compound & space group & system & theory & remark & result \\
\hline
α-cristobalite SiO2(101) at a hydroxyl coverage of 4.9 nm⁻² (one OH per silanol Si) & - & reaction O-InMe2* + MeOH → O-InMe(OMe)* + CH4 (co-reactant's ligand exchange; following O-H* + InMe3 → O-InMe2* + CH4; the grafted In is bonded to one O and one OH of the surface), A_cell = 1.63 nm² & transition-state theory on r2SCAN+rVV10 & this method missed its lab check on barriers & log10 of the rate constant (s⁻¹) for reaction from the adsorbed state at 100 °C -1.3; log10 of the rate constant (s⁻¹) for reaction from the adsorbed state at 200 °C 1.6; log10 of the rate constant (s⁻¹) for reaction from the adsorbed state at 300 °C 3.4; log10 of the rate constant (s⁻¹) for reaction from the adsorbed state at 400 °C 4.7 \\
MoP & P-6m2 & interstitial Na & RPBE on r2SCAN geometries & not checked against measurements & heat of solution of Na from bulk sodium 7.63 eV \\
a-Ta3N5 & - & reaction Ta-N + CH3OH → Ta-OCH3 + H-N of one molecule with one Ta-N bond, for one 2.09 Å Ta–N linkage taken as typical, its attacked Ta having 5 bonds to N and its outgoing N bridging 4 Ta at 97°, 99° and 148° to the linkage & r2SCAN+rVV10 & a learned potential made the glass; the molecule splits at another bond first; the attacked bond doesn't fully break & calculated cell bandgap at the Γ point after the reaction 1.62 eV \\
fluorinated monoclinic HfO2(-111), with 18.3 F per nm² & - & C atom (bonded to 2 H, C and Al; one of 2 alike) of intact adsorbed AlEt3, coverage 0.76 per nm² & r2SCAN+rVV10 & the surface is metastable, as it has a lower form; partly dissociated, with a bond stretched by over 18%; a bond of the surface opens & minimum C–H bond length 1.09 Å; largest bond length d(C–H) 1.10 Å; length of the C–C bond 1.54 Å; r(C-Al) 1.94 Å; height z (z = 0 at the top heavy atom of the adsorbate-free surface) 1.9 Å \\
4H-silicon carbide & - & P(Si)–C(Si) complex, on two quasi-cubic Si lattice sites, total spin moment 0 μB in the +1 charge state and 1 μB in the 0 charge state & HSE06 & one charge is never the lowest (negative U); from an extrapolated curve; such values missed their lab check & relaxation energy in charge state 0, from the equilibrium geometry of charge state +1 1.09 eV; Huang–Rhys factor in charge state 0, starting from the geometry of charge state +1 23 \\
tetragonal germanium oxide & - & V(O)–As(Ge) complex, charge 0, spin 1/2, about Cs symmetry, nucleus: O with 2 Ge at 1.82 to 1.86 Å and 1 As at 1.99 Å, 4.59 Å from the atom with the most spin & DD-PBE0 on HSE06 geometries & this charge is never the stable one & isotropic hyperfine interaction with the oxygen-17 nucleus -36.7 MHz; ¹⁷O dipolar hyperfine coupling T (A∥ = a_iso + 2T) -6.75 MHz; ¹⁷O CQ 7.22 MHz; net spin within the atom's Voronoi cell 0.040 electrons \\
wurtzite aluminum nitride & P63mc, hexagonal & K(Al), charge +1, spin 3/2, about C3v symmetry, nucleus: Al with 4 N at 1.86 to 1.91 Å, 1.91 Å from the atom with the most spin, mean of 3 alike & DD-PBE0 on HSE06 geometries & a state with opposed spins is lower; the ground state is unsure & e²qQ/h of ²⁷Al 6.92 MHz; net spin within the atom's Voronoi cell 0.001 electrons \\
polar orthorhombic (Pca21) Hf0.5Zr0.5O2 with N on 3.12% of the anion sites and compensating vacancies on 1.56% of the O sites & - & (111) film at 0% biaxial strain, one quasi-random Hf16Zr16O61N2 cell & r2SCAN+rVV10 & - & crystallographic density 8.200 g cm⁻³; effective frequency of the polar lattice vibrations 311 cm-1 \\
ordinary Ge–Ge bond with 2 extra F atoms near the interface of GeO2 with Ge(001) & - & depth in Ge = 1.1 Å, relative to interface 1 & HISS & one site in one model; one charge is only metastable; includes a wider rearrangement of the stack; the same calculation in HSE06 missed its lab check & Fermi energy relative to the Ge VBM at which charge states +2 and 0 are equally stable -0.57 eV; Fermi energy relative to the Ge VBM at which charge states +1 and 0 are equally stable -1.20 eV \\
antipolar orthorhombic (Pbca) Hf0.25Zr0.75O2 with Ba on 3.12% of the cation sites and compensating vacancies on 1.56% of the O sites & - & stress-free, one quasi-random Zr24Hf7BaO63 cell & r2SCAN+rVV10 & not checked against measurements & shortest pseudocubic lattice parameter 5.025 Å; intermediate-length cell edge in the pseudocubic setting 5.107 Å; longest pseudocubic lattice constant 5.273 Å \\
sixfold-coordinated site on ScF3(100) & - & reaction Sc* + 3 F* + 2 HNMe2(g) → Sc vacancy + ScF(NMe2)2(g) + 2 HF(g) at a top Sc atom (originally bonded to 6 F), 1.62 nm² slab cell & RPBE//r2SCAN+rVV10 & r2SCAN+rVV10 missed its lab check on which materials etch; includes a rearrangement of the surface; the vacancy's form may be peculiar to r2SCAN+rVV10 & overall reaction energy, normalized per atom removed 6.86 eV \\
amorphous Ga-Zn mixed oxide with a molar Ga-to-Zn ratio of 1:5 & - & Zn atom (bonded to 4 O; 2.42 Å from the defect) at interstitial H (charge -1; as a hydroxyl; nearest metals Zn at 2.4 Å, Zn at 2.4 Å, Zn at 2.5 Å, Ga at 2.6 Å and Zn at 2.8 Å) & r2SCAN & not checked against measurements; a learned potential made the glass; metals trap two of the electrons, and in HSE06 such forms are almost never as stable as charge +1; without the cell's charged background, about 0.2 eV higher per unit of positive charge; with the core hole its sign may differ & initial-state Zn 1s core-level shift (CLS) from the mean Zn binding energy in the defect-free film 0.12 eV; initial-state Zn 1s core-level shift (CLS) from the same atom's binding energy in the pristine structure -0.32 eV \\
zinc-blende gallium(III) phosphide & - & P(i), net magnetization 0 μB (q = +1), 1 μB (q = 0), metastable geometry for q = +1 & HSE06 & other motions may carry the capture; such barriers missed their lab check, and real ones can be far lower & Marcus barrier for electron capture in charge state +1 2.38 eV \\
W(110)–amorphous Al2O3–W(110) junction with O added at an areal density of 6.2 nm⁻² & - & O atom (bonded to 3 Al at 1.75 to 1.80 Å; 2.4 Å from the defect's centre; 3.4 Å into the amorphous Al2O3 from the electrode's outer plane) at F on O's site (1.8 Å into the amorphous Al2O3 from the electrode's outer plane) in a stack & LAK ΔSCF on r2SCAN geometries & atoms' shifts narrowly missed their lab check; one small model of the interface; the stack has a lower, rebuilt form; includes a wider rearrangement of the stack; atoms move off their sites; the oxide's binding energies are probably too high & O 1s BE (vs. EF, calibrated to one measured line) 531.61 eV \\
bilayer of GaSe-type GaInS2 (S-In-Ga-S from the bottom) on PtSe2 in AbC BaaB stacking & - & sites labeled bottom to top, uppercase for anions and lowercase for cations, strained to the same lattice parameter & r2SCAN+rVV10 & not checked against measurements & calculated E_gap 1.55 eV \\
a-Al3O3N & - & reaction Al-O + HCl → Al-Cl + H-O of one molecule with one Al-O bond, single site selected for low ETS, d(Al–O) = 1.81 Å, attacked Al bonded to 4 O + 1 N, leaving O to 3 Al, ∠Al–O–Al = 102° and 130° from this bond & r2SCAN+rVV10 & a learned potential made the glass; other bonds change too; the molecule falls apart with no barrier; the attacked bond doesn't fully break & ZPE correction to ΔE_rxn (relative to the separated gas molecule and glass) 0.17 eV \\
amorphous In-Ga mixed oxide with a molar In-to-Ga ratio of 1:1 & - & nearest metal to an H on metal at an O vacancy holding one H (charge -1; with two electrons trapped on metals) & r2SCAN & such values missed their lab check; a learned potential made the glass; some sites may ionize in a larger cell; some sites aren't minima in HSE06; some sites include a lasting rearrangement of the glass; most sites are probably less stable than at charge +1 & mean absolute ⁷¹Ga quadrupolar coupling constant C_Q over 18 sites where that atom is Ga 19.9 MHz; smallest magnitude of the ⁷¹Ga quadrupole coupling constant C_Q over 18 sites where the metal is Ga 8.5 MHz; ⁷¹Ga QCC magnitude (C_Q), max. of 18 sites where the metal is Ga 33.8 MHz; standard deviation (1σ) of the magnitude of the ⁷¹Ga quadrupolar coupling constant C_Q over 18 sites where that atom is Ga 7.9 MHz; mean absolute value of the quadrupole coupling C_Q of ⁷¹Ga at the 14 sites bonded to 3 O atoms and 1 H atoms 20.7 MHz; mean absolute value of the quadrupole coupling C_Q of ⁷¹Ga at the 4 sites bonded to 4 O atoms and 1 H atoms 17.0 MHz \\
V_O near the interfaces of an Al2O3/SiO2 bilayer on Si(001) & - & second SiO2/Al2O3 interface (3), 2.2 Å into the amorphous SiO2, mixed site with 1 Al and 1 Si bonds & HISS & one site in one model; the same calculation in HSE06 missed its lab check & effective electron correlation energy, U_eff, of the defect in charge state +1 -1.37 eV \\
hexagonal lanthanum(III) oxide & P-3m1, trigonal & O(i)–Y(La) complex, charge +2, at a 4-fold site of O, C1 symmetry, local vibrational mode: the 2nd highest of 2 & PBEsol at r2SCAN's lattice & its lab check passed, but had no case like this; the structure may be metastable in r2SCAN & harmonic vibrational wavenumber 899 cm-1 \\
substitutional Zr on one Si site 2.5 Å below the Si-terminated (112) surface of tetragonal WSi2 & - & - & r2SCAN+rVV10 on rescaled rev-vdW-DF2 geometries & the same calculation in rev-vdW-DF2 missed its lab check on pure metals; metastable, as a structure with a displaced host atom lies lower & substitutional energy of Zr at the Si site (μ_Zr and μ_Si from the pure solids) 1.27 eV; impurity segregation energy, E(this site) − E(same site type 4.4 Å deep) -0.23 eV \\
crystalline Si3Ge (P-4m2) with 1.9×10²⁰ cm⁻³ of Bi impurities at 0.521% Si-site occupancy & - & chemically ordered alloy, supercell of neutral dopants, mm2 dopant site with 2 Si and 2 Ge nearest neighbors, lattice constants from undoped r2SCAN, SOC not included & r2SCAN & not checked against measurements; another form is close in energy, and other methods may prefer it & impurity scattering potential for electrons (rms matrix element times cell volume) at q = 0.40 Å⁻¹ and 0.20 eV from the conduction band edge 71 eV Å³ \\
zircon-type ZrSiO4 & - & Y(Zr)–F(O) complex, charge +1, spin 1/2, about C1 symmetry, nucleus: Zr with 8 O at 2.07 to 2.31 Å, 2.2 Å from the atom with the most spin & PBEsol on HSE06 geometries & the isotropic part is numerically unsure by about 3 MHz; the isotropic part lacks core polarization & isotropic component of the ⁹¹Zr hyperfine tensor 5.51 MHz \\
transition state of the gas-phase protolysis Ir(cod)Cp + HCOOH → Ir(HCOO)(cod) + CpH & - & singlet path; cod: 1,5-cyclooctadiene & ωB97X-D3(BJ) & - & incipient H–C bond distance 1.43 Å; Mayer bond order (MBO) of the H–C bond being formed 0.45 \\
gas-phase protolysis Ir(EtCp)(CO)2 + HCl → IrCl(CO)2 + EtCpH & - & EtCpH: 1-ethylcyclopentadiene & PBE0-D3(BJ)//ωB97X-D3(BJ) & the same calculation in ωB97M-V missed its lab check on activation energies; a lower saddle may exist & enthalpy barrier at 298 K with respect to the free reactants on the singlet potential energy surface 106.7 kJ/mol \\
cassiterite (stannic oxide) & - & Sc(Sn), charge 0, spin 1/2, about Cs symmetry, nucleus: Sn with 6 O at 2.06 to 2.08 Å, 4.8 Å from the atom with the most spin, mean of 2 alike & DD-PBE0 on HSE06 geometries & - & net spin within the atom's Voronoi cell 0.000 electrons \\
diffusion of the pair of substitutional Sb and a vacancy on Si sites in bulk MnP-type NiSi & - & - & RPBE & not checked against measurements & migration energy 1.38 eV \\
silicon-I & - & Te(Si)–Ga(Si) complex, energetically preferred configuration in each charge state & r2SCAN & - & minimum principal component of the elastic dipole tensor, charge state +1, Fermi level at the valence band maximum (positive for expansion) 9.2 eV; intermediate principal component of the defect elastic dipole in charge state +1, Fermi energy at the valence-band maximum, positive for a defect that expands the host 9.8 eV; largest eigenvalue of the defect force-dipole tensor at charge +1, with the Fermi level at the valence band edge (positive when the defect expands the lattice) 9.8 eV \\
amorphous 2:1:3 indium-gallium-zinc oxide & - & O atom (bonded to 1 In and 2 Zn at 1.86 to 2.09 Å), quenched, defect-free, sample ID 3 & HSE06 on r2SCAN geometries & such values missed their lab check; a learned potential made the glass & oxygen-17 quadrupolar coupling C_Q 3.95 MHz \\
wurtzite gallium(III) nitride & P63mc, hexagonal & Be(i)–Fe(Ga) complex, charge +1, spin 2, about Cs symmetry, nucleus: Ga with 4 N at 1.92 to 1.96 Å, 2.98 Å from the atom with the most spin, mean of 2 alike & PBEsol on HSE06 geometries & the isotropic part lacks core polarization & ⁶⁹Ga isotropic hyperfine coupling 11.1 MHz; Ga-69 dipolar hyperfine constant A_dip (A∥ = A_iso + 2A_dip) 1.14 MHz \\
cubic yttrium(III) oxide & - & O(i)–Hf(Y) complex, charge -2, C1 symmetry, atom: the defect's O, with 1 Hf, 3 Y and 6 O as neighbours & r2SCAN & - & largest eigenvalue of the on-site force-constant matrix (all other atoms held fixed) 18.4 eV/Å²; self-force constant along the middle principal axis with the rest of the lattice frozen 14.9 eV/Å²; lowest eigenvalue of the single-atom Hessian (all other atoms frozen) 10.5 eV/Å² \\
Ge(100)-2×1 with each dimer capped by one OH and one H and all OH aligned along one side of the row & - & etch step (*Ge)2(*GeH)Ge(OH) + HCl(g) → (*Ge)(*GeH)GeCl(OH) + *GeH (HCl breaking the Ge-Ge back bond), at the Ge that loses its 2.45 Å bond, starting from O at 1.80 Å and Ge at 2.44, 2.45, 2.52 Å, 1.28 nm² surface cell & HSE06-D3(BJ)//r2SCAN+rVV10 & not checked against measurements & product energy minus the sum of the isolated reactant energies -0.10 eV; reaction energy at the most favourable site found (product relative to separated reactants) -0.17 eV \\
theta-aluminium oxide & - & N(O)–F(O) complex, charge +1, spin 1/2, on the O site with 3 Al at a mean 1.83 Å and the O site with 3 Al at a mean 1.79 Å, about C1 symmetry, nucleus: O with 3 Al at 1.76 to 1.90 Å, 2.62 Å from the atom with the most spin & PBEsol on HSE06 geometries & - & isotropic hyperfine interaction with the oxygen-17 nucleus -18.8 MHz; ¹⁷O dipolar hyperfine coupling T (A∥ = a_iso + 2T) -13.5 MHz; ¹⁷O CQ 2.32 MHz; net spin within the atom's Voronoi cell 0.082 electrons \\